Computed values

Sc4C2SbTe in P-6m2 by r2SCAN -> interband ε_2 at 3 eV 8.2, interband ε_2 at 5 eV 7.8
NaCd6F12 in R-3 by r2SCAN -> interband ε_2 at 0.5 eV 6.3, interband ε_2 at 0.75 eV 1.9, interband ε_2 at 1 eV 0.81, interband ε_2 at 1.25 eV 0.39, interband ε_2 at 1.5 eV 0.20, interband ε_2 at 2 eV 0.10
La3OS2 in P-3m1 by r2SCAN -> interband ε_2 at 0.5 eV 52, interband ε_2 at 0.75 eV 28, interband ε_2 at 1 eV 14, interband ε_2 at 1.25 eV 8.0, interband ε_2 at 1.5 eV 5.7, interband ε_2 at 2 eV 2.2
Rh3LaGe2 in Imma, No. 74 by r2SCAN -> interband ε_2 at 3 eV 12, interband ε_2 at 5 eV 8.7